When KNaCdSnS4 in I-4 (sheared by +0.75% between the [100] and [001] axes) is calculated with HSE, the computed energy gap is 3.11 eV.

When B4NP2As in P3m1 (under 7.5 GPa pressure) is calculated with MS1, the computed energy gap is 0.28 eV.

We ran r2SCAN+rVV10 on SnSiTe3 in P-31m and found that its computed energy gap is 0.00 eV.

When Ba2YInAg2S2Se4 in C2/m (+0.75% uniaxial strain along [100]) is calculated with r2SCAN0, the computed energy gap is 2.32 eV.

We ran DD-r2SCANH on Al2SnS in I-42d and found that its computed energy gap is 1.49 eV.

When Ag8Ni in I4/mmm is calculated with WC, the computed energy gap is 0.00 eV.

When LuAgS2 in I41md (under 3 GPa pressure) is calculated with BLYP+D3 (remark: doubtful), the computed energy gap is 1.01 eV.

We ran rMS-RPBEl on C10H6B2F4N4 in C2/m (at 6 GPa) and found that its computed energy gap is 3.63 eV.

When C5H13Cl3N2Zn in P21 (at 8 GPa) is calculated with r2SCAN+rVV10, the computed energy gap is 6.02 eV.

We ran GGA-PBEsol on Sr2ZrPd3Sb4 in P-4m2 and found that its computed energy gap is 0.00 eV.

We ran optPBE-vdW on In2SnSTe2 in P3m1 (lattice parameters set to In2GeSTe2 values) and found that its computed energy gap is 0.00 eV.

When Ag2Cu3In5 in P3m1 is calculated with r²SCAN, the computed energy gap is 0.00 eV.